| Compound | Case | Method | Remark | Energy change per molecule on reaction of the gas with the uncoated surface (negative if energy is released) [eV] |
|---|---|---|---|---|
| clean Cu(111) | ordered monolayer of the thiol C6H5F9S (R-SH → RS* + ½ H2, R = 1H,1H,2H,2H-perfluorohexyl), 3.04 molecules/nm², 1 per cell | optB88-vdW on rev-vdW-DF2 geometries | not checked against measurements; without the metal adatoms that real thiolates bind | -1.83 |
| bare α-Al2O3(0001) | ordered monolayer of the alcohol C10H5F17O (R-OH → RO* + H*, R = 1H,1H,2H,2H-perfluorodecyl, H* on a surface anion), 2.56 molecules per nm², 1 per cell | r2SCAN+rVV10 on rev-vdW-DF2 geometries | not checked against measurements | -2.89 |
| 4H-SiC(0001), with one OH on each top Si atom | ordered monolayer of the silanetriol C8H20O3Si (O-H* + R-Si(OH)3 → O-Si(OH)2R* + H2O, R = octyl), 4.88 molecules per nm², 2 per cell | optB88-vdW on rev-vdW-DF2 geometries | not checked against measurements; on the hexagonally stacked one of this polytype's two terraces; the silanes aren't cross-linked | -0.77 |
| bare monoclinic WO3(001) substrate | ordered monolayer of the thiol C18H38S (R-SH → RS* + H*, R = octadecyl, H* on a surface anion), 3.69 molecules/nm², 2 per cell | r2SCAN+rVV10 on rev-vdW-DF2 geometries | not checked against measurements; protons moved, so the layer isn't quite the equation's product | -2.46 |